[r2SCAN] ZrOS (space group P213): electronic permittivity behind the polarons = 7.01, static permittivity behind the polarons = 16.9, mean energy of the longitudinal polar phonons = 60 meV
[perturbation theory for the dielectric response (r2SCAN)] zinc-blende MgSe (space group F-43m, No. 216): electronic permittivity behind the polarons = 4.24